{"formula": "bulk SiGe (F-43m) in which 1.56% of the germanium sites are occupied by magnesium (impurity density 3.7×10²⁰ cm⁻³)", "case": "non-SOC calculation, ordered alloy host at its undoped r2SCAN lattice constants, periodic neutral impurity array", "xc": "LAK on r²SCAN geometries", "remark": "not checked against measurements; its carriers are neither clearly free nor bound", "energy of the conduction valley at L relative to the band edge (undoped host) [eV]": 0.451, "change on doping in the energy of the conduction valley at L relative to the band edge [eV]": -0.005}
{"formula": "F-43m AlSb with [Si_Sb] = 1.1×10²¹ cm⁻³ (6.25% of Sb sites)", "case": "periodic doping, neutral charge state, lattice vectors held at pristine r2SCAN+rVV10 values, SOC off", "xc": "LAK on r²SCAN geometries", "remark": "not checked against measurements", "energy of the conduction valley at L relative to the band edge (undoped host) [eV]": 0.216, "change on doping in the energy of the conduction valley at L relative to the band edge [eV]": 0.001, "energy of the conduction valley at Γ relative to the band edge (undoped host) [eV]": 0.706, "change on doping in the energy of the conduction valley at Γ relative to the band edge [eV]": -0.012}
{"formula": "F-43m ZnTe with [I_Te] = 1.1×10²¹ cm⁻³ (6.25% of Te sites)", "case": "periodic doping, neutral charge state, lattice vectors held at pristine r2SCAN+rVV10 values, SOC off", "xc": "TASK on r²SCAN geometries", "remark": "not checked against measurements", "energy of the conduction valley at L relative to the band edge (undoped host) [eV]": 0.263, "change on doping in the energy of the conduction valley at L relative to the band edge [eV]": 0.021}
{"formula": "bulk SiGe (F-43m) in which 3.12% of the silicon sites are occupied by magnesium (impurity density 7.3×10²⁰ cm⁻³)", "case": "non-SOC calculation, ordered alloy host at its undoped r2SCAN lattice constants, periodic neutral impurity array", "xc": "HSE06 on r²SCAN geometries", "remark": "not checked against measurements; its carriers are neither clearly free nor bound", "energy of the conduction valley at L relative to the band edge (undoped host) [eV]": 0.427, "change on doping in the energy of the conduction valley at L relative to the band edge [eV]": 0.021}
{"formula": "F-43m GaP with [Si_Ga] = 1.5×10²¹ cm⁻³ (6.25% of Ga sites)", "case": "neutral dopants arranged periodically, fixed undoped r2SCAN cell, without spin-orbit interaction", "xc": "LAK on r²SCAN geometries", "remark": "not checked against measurements", "energy of the conduction valley at L relative to the band edge (undoped host) [eV]": 0.234, "change on doping in the energy of the conduction valley at L relative to the band edge [eV]": -0.070, "energy of the conduction valley at Γ relative to the band edge (undoped host) [eV]": 0.657, "change on doping in the energy of the conduction valley at Γ relative to the band edge [eV]": 0.043}